First-principles data

LaPtAs in P6₃/mmc was studied in GGA-PBEsol, where its polycrystalline shear modulus in the Voigt-Reuss-Hill approximation equals 43.67 GPa, its Young's modulus E in the Hill approximation equals 116.0 GPa, its elastic stiffness c11 equals 209.7 GPa, its elastic stiffness c12 equals 119.8 GPa, its elastic stiffness c13 equals 68.74 GPa and its elastic stiffness c33 equals 132.5 GPa.
ZnWN₂ in P6₃mc was studied in r²SCAN, where its density of states within about 0.2 eV of the Fermi energy equals 0.022 states/eV per atom.
Within r²SCAN, CsIn₅Bi₂ in P3m1 is found to have a heat of formation of -0.05 eV atom⁻¹.
Cu2CdTiS2Se2 in Fmm2 was studied in HSE, where its calculated band gap Eg equals 1.56 eV.
Within HSE, VSi in P2₁3 is found to have a volume of 12.9 Å³/atom.
Within N12, Rb₂CaMgAs₂ in P4̄m2 is found to have a lowest optical-branch frequency at the BZ center (negative for an imaginary mode) of 63.79 cm⁻¹.
Within PET-OMAD-S (machine-learned potential), Be2SnGeBi2As2 in C2 is found to have a polycrystalline shear modulus in the Voigt-Reuss-Hill approximation of 27.64 GPa, a Young's modulus E in the Hill approximation of 70.89 GPa, a ν_VRH of 0.282, a polycrystalline longitudinal sound velocity of 3.732 km s⁻¹, a transverse elastic wave velocity in the polycrystal of 2.055 km s⁻¹ and a θD from elastic constants of 234.3 K.
Within optB88-vdW, AuGaSSe in R3m is found to have a calculated band gap Eg of 0.00 eV.
Within B3LYP, Sr₃S₂Se in P3̄m1 is found to have a calculated minimum direct band gap of 4.227 eV.
Within MGGAC, YAgSSe in Cmm2 (+2.25% [010] uniaxial strain) is found to have a calculated band gap Eg of 1.60 eV.
Within r²SCAN, RbPbIrH₆ in F4̄3m (remark: doubtful) is found to have a hole conductivity effective mass (directional harmonic mean) of 3.394 m_0.
Within r2SCAN+rVV10, B₂Al₂P₃As in P3m1 is found to have a calculated band gap Eg of 0.76 eV.